[PBE0+D3(BJ)-ATM] BaSrCa2Ti4O12 (I4/mmm), +3% biaxial strain in the (001) plane: computed band gap E_g = 3.89 eV